DFT results

We ran HSE06 on free-standing 2H-MoS2 monolayer with an adsorbed O atom (remark: not checked against measurements) and found that its binding energy of the free neutral atom to the sheet (positive if bound) is 3.05 eV.
We ran HSE06 on free-standing 2H-WS2 monolayer with an adsorbed Fe atom (remark: not checked against measurements) and found that its binding energy of the free neutral atom to the sheet (positive if bound) is 0.49 eV.
We ran r2SCAN+rVV10 on an adatom of Se on free-standing monolayer WSe2 (2H) under 2% biaxial tension (remark: not checked against measurements) and found that its binding energy of the free neutral atom to the sheet (positive if bound) is 1.29 eV.